Simulation summary

VPtGa (space group P63/mmc) | PET-OMat-S (machine-learned potential) (remark: not the ground state) | elastic constant C44 34.70 GPa | polycrystalline Poisson's ratio ν (Hill average) 0.358 | longitudinal wave velocity of the polycrystalline aggregate 4.428 km s⁻¹ | transverse sound velocity v_t of the polycrystalline aggregate 2.082 km s⁻¹ | Debye temperature Θ_D from the average sound velocity 284.3 K
Ti2Mo5 (space group #139) | SevenNet-l3i5 (machine-learned potential) | elastic constant C44 34.91 GPa | polycrystalline Poisson's ratio ν (Hill average) 0.407 | longitudinal wave velocity of the polycrystalline aggregate 5.466 km s⁻¹ | transverse sound velocity v_t of the polycrystalline aggregate 2.166 km s⁻¹ | Debye temperature Θ_D from the average sound velocity 290.5 K
Ba2ZrGeO6 (space group P4/mmm) | rigid-ion Morse (force field) | elastic constant C44 109.3 GPa | polycrystalline Poisson's ratio ν (Hill average) 0.267 | longitudinal wave velocity of the polycrystalline aggregate 6.932 km s⁻¹ | transverse sound velocity v_t of the polycrystalline aggregate 3.911 km s⁻¹ | Debye temperature Θ_D from the average sound velocity 546.4 K
CsYbO2 (space group #166) | MACE-MPA-0 (machine-learned potential) (remark: doubtful: it relaxed to a cell whose proportions differ from the given one's by over 8%) | elastic constant C44 17.01 GPa | polycrystalline Poisson's ratio ν (Hill average) 0.305 | longitudinal wave velocity of the polycrystalline aggregate 3.432 km s⁻¹ | transverse sound velocity v_t of the polycrystalline aggregate 1.818 km s⁻¹ | Debye temperature Θ_D from the average sound velocity 225.5 K
ZnAlSbSe (space group #160) | optPBE-vdW | elastic constant C44 23.55 GPa | polycrystalline Poisson's ratio ν (Hill average) 0.270 | longitudinal wave velocity of the polycrystalline aggregate 4.318 km s⁻¹ | transverse sound velocity v_t of the polycrystalline aggregate 2.425 km s⁻¹ | Debye temperature Θ_D from the average sound velocity 266.4 K
Zr4VN5 (space group #166) | PET-OMAD-S (machine-learned potential) | elastic constant C44 180.6 GPa | polycrystalline Poisson's ratio ν (Hill average) 0.278 | longitudinal wave velocity of the polycrystalline aggregate 7.631 km s⁻¹ | transverse sound velocity v_t of the polycrystalline aggregate 4.233 km s⁻¹ | Debye temperature Θ_D from the average sound velocity 629.4 K
Sr2Ag2CoO2Se2 (space group I4/mmm) | PET-OMat-S (machine-learned potential) | elastic constant C44 30.73 GPa | polycrystalline Poisson's ratio ν (Hill average) 0.288 | longitudinal wave velocity of the polycrystalline aggregate 4.177 km s⁻¹ | transverse sound velocity v_t of the polycrystalline aggregate 2.278 km s⁻¹ | Debye temperature Θ_D from the average sound velocity 284.5 K
In2Al5As4P3 (space group #160) | PET-OMat-S (machine-learned potential) | elastic constant C44 32.84 GPa | polycrystalline Poisson's ratio ν (Hill average) 0.262 | empirically predicted hardness H_V 5.603 GPa | longitudinal wave velocity of the polycrystalline aggregate 5.539 km s⁻¹ | transverse sound velocity v_t of the polycrystalline aggregate 3.144 km s⁻¹ | Debye temperature Θ_D from the average sound velocity 361.2 K
Fe4Cd3Ge (space group #123) | PET-OMat-S (machine-learned potential) | elastic constant C44 57.63 GPa | polycrystalline Poisson's ratio ν (Hill average) 0.299 | longitudinal wave velocity of the polycrystalline aggregate 3.758 km s⁻¹ | transverse sound velocity v_t of the polycrystalline aggregate 2.013 km s⁻¹ | Debye temperature Θ_D from the average sound velocity 270.0 K
Cs2Cd2AsBi (space group #99) | PET-OMAD-S (machine-learned potential) | elastic constant C44 10.65 GPa | polycrystalline Poisson's ratio ν (Hill average) 0.234 | longitudinal wave velocity of the polycrystalline aggregate 2.345 km s⁻¹ | transverse sound velocity v_t of the polycrystalline aggregate 1.381 km s⁻¹ | Debye temperature Θ_D from the average sound velocity 141.0 K
Mo7Co6 (space group #166) | MACE-MPA-0 (machine-learned potential) | elastic constant C44 83.05 GPa | polycrystalline Poisson's ratio ν (Hill average) 0.316 | longitudinal wave velocity of the polycrystalline aggregate 5.936 km s⁻¹ | transverse sound velocity v_t of the polycrystalline aggregate 3.080 km s⁻¹ | Debye temperature Θ_D from the average sound velocity 436.0 K
Au2AgZn (space group #123) | SevenNet-l3i5 (machine-learned potential) | elastic constant C44 12.16 GPa | polycrystalline Poisson's ratio ν (Hill average) 0.459
RbZnBi (space group #129) | GGA-PBEsol | elastic constant C44 7.67 GPa | polycrystalline Poisson's ratio ν (Hill average) 0.274 | longitudinal wave velocity of the polycrystalline aggregate 2.301 km s⁻¹ | transverse sound velocity v_t of the polycrystalline aggregate 1.284 km s⁻¹ | Debye temperature Θ_D from the average sound velocity 133.8 K
InGa2BP4 (space group #160) | GFN1-xTB (tight binding) | elastic constant C44 33.61 GPa | polycrystalline Poisson's ratio ν (Hill average) 0.323 | empirically predicted hardness H_V 5.098 GPa | longitudinal wave velocity of the polycrystalline aggregate 5.742 km s⁻¹ | transverse sound velocity v_t of the polycrystalline aggregate 2.938 km s⁻¹ | Debye temperature Θ_D from the average sound velocity 357.2 K
rhombohedral polonium | PET-MAD-S 1.6 (machine-learned potential) | elastic constant C44 21.57 GPa | polycrystalline Poisson's ratio ν (Hill average) 0.420 | longitudinal wave velocity of the polycrystalline aggregate 2.392 km s⁻¹ | transverse sound velocity v_t of the polycrystalline aggregate 0.888 km s⁻¹ | Debye temperature Θ_D from the average sound velocity 90.22 K
HfZrSbP (space group #187) | PET-MAD-S 1.6 (machine-learned potential) | elastic constant C44 114.1 GPa | polycrystalline Poisson's ratio ν (Hill average) 0.253 | longitudinal wave velocity of the polycrystalline aggregate 5.027 km s⁻¹ | transverse sound velocity v_t of the polycrystalline aggregate 2.892 km s⁻¹ | Debye temperature Θ_D from the average sound velocity 347.0 K